Calculated properties

RbY2TlSe4 (P-6m2), +2% biaxial strain in the (11-20) plane, other dimensions held
functional: HSE06
remark: doubtful
m$_e$*: 0.95 m_0

C$_{18}$H$_4$Cl$_4$As$_4$S$_4$ (P$\bar{1}$)
functional: HSE06+D3(BJ)
m$_e$*: 2.84 m_0

MgCdZn4S6 (Cm)
functional: PBEsol
m$_e$*: 0.18 m_0

3R-InAgO$_2$
functional: PBEsol
remark: doubtful: the gap is so narrow that the bands may be inverted
m$_e$*: 0.30 m_0

Na$_2$HgSiSe$_3$Te (Cm)
functional: PBEsol
m$_e$*: 0.14 m_0

LiAs$_3$O$_8$ (C2/m), -1.5% biaxial strain parallel to (001)
functional: PBEsol
m$_e$*: 0.52 m_0

coesite (SiO$_2$), -1.6% biaxial strain parallel to (010)
functional: N12
m$_e$*: 0.52 m_0
measured: SiO2 (amorphous): electron mass = 0.5 m_e (film, tunnelling effective mass, thermally grown thin oxide, Fowler-Nordheim tunnelling)

SiC (P3m1), ε$_{biax}$ = +2% in the (11$\bar{2}$0) plane, all other strains zero
functional: HSE06
m$_e$*: 0.35 m_0
measured: unstrained SiC (α, P63mc): electron mass = 0.6 m_e (averaged effective mass)

Ag$_2$B$_2$S$_3$Se (P1), P1-ordered, unlike-pair fraction 42%
functional: r²SCAN
m$_e$*: 0.38 m_0

Al$_5$P$_2$Sb$_3$ (Imm2)
functional: r²SCAN
m$_e$*: 0.36 m_0

SrO$_6$Br$_2$ (C2/c)
functional: rMGGAC
remark: doubtful
m$_e$*: 1.32 m_0

MgMnSe$_2$ (P$\bar{4}$m2), ε$_{biax}$ = +2% in the (001) plane, all other strains zero
functional: HSE06
remark: doubtful
m$_e$*: 0.17 m_0

Mg2LuSbO6 (C2/m)
functional: mBJ
m$_e$*: 0.46 m_0

Sr10N4SeS3 (P1), -3% biaxial strain in the (010) plane
functional: r²SCAN+D3(BJ)
m$_e$*: 0.33 m_0

Ag$_4$SiGeS$_6$ (Cm), at a pressure of 8 GPa
functional: TPSS
remark: doubtful
m$_e$*: 0.45 m_0

Rb4KNaSb2 (P-6m2)
functional: HLE17
m$_e$*: 0.20 m_0